Simulation summary

GFN1-xTB (tight binding) gives NbW3Se8 in Pmm2 a volume of 18.5 A^3/atom.
PBEsol gives Fe2CoPt3Ni2 in Pmmm a volume of 12.6 A^3/atom.